First-principles data

Task: estimate the r2SCAN result for La₂PdCu₃ (111) (Fmmm, No. 69).
Answer: vacuum work function 2.92 eV

Q: What does r2SCAN give for Sc₄GeN₃ (P6₃/mmc, No. 194)?
A: The compression modulus is 162 GPa.

Task: estimate the r2SCAN result for CuAlP₂S₆ (001) (P2₁/c, No. 14).
Answer: valence band maximum below the vacuum level 6.21 eV

Task: estimate the derived from a search for surface states (r2SCAN) result for wurtzite AlN (P63mc) (remark: may differ on a face or cut of like energy).
Answer: semi-local surface gap normalised to the bulk value, E_g,surf/E_g,bulk 67 %

Q: What does the study of a defect (r2SCAN, against HSE06's band edges) give for magnesium-site silver in chalcopyrite magnesium germanium phosphide?
A: The E_form (mid-gap Fermi level, growth conditions favoring the defect) is 0.66 eV.

Task: estimate the r2SCAN+U result for Mg₂MoO₄ (P4₁22, No. 91).
Answer: ρ 4.39 g/cm³ and energy relative to the most stable decomposition products 30 meV per atom

Q: What does HSE06 give for Na₆Sr₁₈PbRu₅O₃₆ (P3̄, No. 147)?
A: The theoretical bandgap is 0.00 eV.

Q: What does r2SCAN give for Y₂B₃C₂ (Cmmm, No. 65)?
A: The net magnetic moment μ is 0.00 μ_B/atom.

Q: What does r2SCAN give for orthorhombic zinc silicon nitride (NSP calculation)?
A: The average volume per atom is 10.3 Å^3/atom.

Q: What does r2SCAN+rVV10 give for wurtzite-derived magnesium germanium nitride?
A: The hole polaron level above the VBM is 0.56 eV and the STH binding energy is 0.02 eV.

Task: estimate the HSE06 result for Cr5N6 (P63/mcm).
Answer: theoretical smallest direct gap 0.62 eV

Q: What does HSE06 give for H₃AsO₃ (arsenous acid) (R3, No. 146)?
A: The average volume per atom is 13.6 Å^3/atom.